| Compound | Symmetry | System | measured | Functional | Remark | Result |
|---|---|---|---|---|---|---|
| Nb7O8 | Cmmm | - | - | r2SCAN | - | net spin moment 0.00 μB/atom |
| ScPdB | Cmmm | - | - | r2SCAN | - | shear modulus μ 95 GPa; E 237 GPa |
| Er<sub>4</sub>Mn<sub>3</sub>Ni<sub>13</sub>B<sub>4</sub> | Amm2, #38 | - | - | r2SCAN | - | bulk modulus B 159 GPa |
| BiO2 | C2/c | (100) surface | - | r2SCAN | - | surface energy γ 0.67 J/m^2 |
| UTi | P6/mmm | - | - | r2SCAN | - | net spin moment 0.06 μB/atom |
| Cu<sub>2</sub>Ga<sub>2</sub>O<sub>5</sub> | P4/mmm, #123 | - | - | r2SCAN | - | volume 13.1 Å³ per atom |
| HfZr2Se4 | Pnnm | - | - | r²SCAN+rVV10 | - | shear modulus μ 57 GPa; E 142 GPa |
| Sr<sub>2</sub>InAlO<sub>5</sub> | Ima2, #46 | - | - | r2SCAN | - | calculated energy gap 2.54 eV |
| Zr<sub>3</sub>As<sub>4</sub> | P4/nmm, #129 | NSP calculation | - | r²SCAN+rVV10 | - | volume 20.2 Å³ per atom |
| tetragonal pentavanadium trisilicide | - | - | formation enthalpy -401.7 kJ/mol | r2SCAN | - | heat of formation -0.59 eV per atom |
| VMn<sub>3</sub>C | Pm-3m, #221 | - | - | r2SCAN | - | bulk modulus B 114 GPa |
| Ca<sub>2</sub>SBr<sub>2</sub> | P-3m1, #164 | - | - | r²SCAN+rVV10 | - | calculated energy gap 3.80 eV |
| Ag<sub>2</sub>GaBO<sub>4</sub> | P-1, #2 | - | - | r2SCAN | - | volume 11.4 Å³ per atom |
| Ruddlesden-Popper bilayer calcium ruthenate | - | (100) facet | - | r2SCAN | - | work function Φ 2.58 eV |
| hexagonal FeInO<sub>3</sub> | - | - | - | r²SCAN+U | - | E(trial's own order) − E(lowest order found, collinear or not) 12.1 meV per magnetic atom; non-collinear energy gain ΔE at fixed cell and atomic positions 16.2 meV per magnetic atom; angle between the closest noncollinear magnetic moments 120 deg; energy gain of noncollinear order over the lowest collinear state 12.1 meV per magnetic atom; noncoplanar stabilization energy relative to the most stable coplanar or collinear spin configuration 0.0 meV per magnetic atom; stabilisation of the most favourable collinear or non-collinear magnetic structure with respect to FM 202 meV per magnetic atom |
| SnVO<sub>2</sub> | Pnnm, #58 | - | - | r²SCAN+U+rVV10 | the magnetic order is undecided | net spin moment 0.49 μB/atom |